Simulation summary

- (001) Zr4N5 surface (C2/m), t_film = 6.8 Å: r2SCAN meta-GGA density of states within about 0.2 eV of the Fermi level 0.244 states/eV per atom
- (11-20) Ta2CN surface (P-6m2), t_film = 7.4 Å: HSE06 hybrid DFT density of states within about 0.2 eV of the Fermi level 0.409 states/eV per atom
- (110) TaNbCrRu surface (P4mm), t_film = 8.7 Å: HSE06 hybrid DFT (remark: doubtful: the cells may be in different spin or electronic states, so their differences needn't come from the stated change) density of states within about 0.2 eV of the Fermi level 0.547 states/eV per atom
- (100) Nb2In5 surface (P4/mbm), t_film = 15.0 Å: rev-vdW-DF2 density of states within about 0.2 eV of the Fermi level 0.689 states/eV per atom
- Co4PdNi3 (C2/m): DFT (PBEsol) density of states within about 0.2 eV of the Fermi level 1.125 states/eV per atom, spin polarisation near the Fermi level -71.06 %, shear modulus (Hill average) 105.5 GPa, Young's modulus (Hill average) 274.5 GPa, largest spin moment on one atom 1.741 μB, Poisson's ratio (Hill average) 0.300
- Ta2WB2, film, in (100) orientation,, approximately 12 Å thick, indexed in the unit cell of the ordered structure: r2SCAN meta-GGA density of states within about 0.2 eV of the Fermi level 0.432 states/eV per atom
- (110) MgY2Au surface (P4/mmm), t_film = 10.4 Å: r2SCAN meta-GGA density of states within about 0.2 eV of the Fermi level 0.830 states/eV per atom
- YNbSi (P4/nmm): SCAN+rVV10 density of states within about 0.2 eV of the Fermi level 0.994 states/eV per atom
- (100) YIrPtSi2 surface (P4/nmm), t_film = 10.2 Å: r2SCAN+D3(BJ)-ATM density of states within about 0.2 eV of the Fermi level 0.424 states/eV per atom
- Fe2Co3Pt4 (C2/m), (001) surface, 15.0 Å film: r2SCAN meta-GGA density of states within about 0.2 eV of the Fermi level 0.597 states/eV per atom, spin polarisation near the Fermi level -51.45 %, largest spin moment on one atom 3.338 μB
- (0001) Ni3Ti-type ZrPt3 surface, t_film = 11.5 Å: SG4 density of states within about 0.2 eV of the Fermi level 0.558 states/eV per atom
- (010) Sr3Al2Si2 surface (Immm), t_film = 11.9 Å: DFT (PBEsol) density of states within about 0.2 eV of the Fermi level 0.465 states/eV per atom
- Ir5Rh4 (I4/mmm), (001) surface, 5.7 Å film: r2SCAN+SOC (remark: doubtful) density of states within about 0.2 eV of the Fermi level 1.329 states/eV per atom
- orthorhombic calcium ferrate(IV), (100)-oriented surface, t_film = 10.5 Å: mBEEF density of states within about 0.2 eV of the Fermi level 0.100 states/eV per atom, spin polarisation near the Fermi level 87.88 %, largest spin moment on one atom 3.409 μB
- NiI3 (R-3), nanosheet, 1L: HSE06+D3(BJ) (remark: doubtful: the cells may differ in a second way, such as a distortion that only some of them made, so their differences needn't come from the stated change) density of states within about 0.2 eV of the Fermi level 0.481 states/eV per atom
- Ag3SeF2 (Immm), (010) surface, 10.3 Å film: DFT (PBEsol) density of states within about 0.2 eV of the Fermi level 0.249 states/eV per atom